First-principles data

Q: What does DFT-LDA give for trigonal TlKS (space group #156)?
A: The enthalpy of formation is -0.78 eV per atom.

Task: estimate the r2SCAN+D3(BJ) result for monoclinic Pt2TaS5Te (space group #8).
Answer: enthalpy of formation -0.59 eV per atom

Q: What does DFT (r2SCAN) give for triclinic ordered Hf0.75Zr0.25O2 (space group #1)?
A: The enthalpy of formation is -3.79 eV per atom.

Q: What does optB88-vdW give for hexagonal GaBaSi (space group #187)?
A: The enthalpy of formation is -0.51 eV per atom.

Q: What does DFT-LDA give for orthorhombic ordered Cd0.5Zn0.5Se (space group #26)?
A: The enthalpy of formation is -0.60 eV per atom.

Q: What does DFT (PBEsol) give for rhombohedral KCsS (space group #166)?
A: The enthalpy of formation is -1.07 eV per atom.

Task: estimate the PBEsol+D3(BJ) result for CdHgSSe (space group P3m1).
Answer: enthalpy of formation -0.39 eV per atom

Task: estimate the DFT (r2SCAN) result for CdPo (space group F-43m).
Answer: enthalpy of formation -0.37 eV per atom

Q: What does DFT (PBEsol) give for hexagonal GaZrSi (space group #187)?
A: The enthalpy of formation is -0.42 eV per atom.

Q: What does hybrid DFT (HSE06) give for orthorhombic AlPt2Lu2 (space group #71)?
A: The enthalpy of formation is -1.30 eV per atom.

Q: What does hybrid DFT (HSE06) give for orthorhombic Ni2Fe3MnGe2 (space group #69) (remark: doubtful)?
A: The enthalpy of formation is -0.20 eV per atom.

Q: What does hybrid DFT (HSE06) give for VMo5 (space group Cmmm) (remark: doubtful: it includes the strain energy of another functional's geometry)?
A: The enthalpy of formation is -0.08 eV per atom.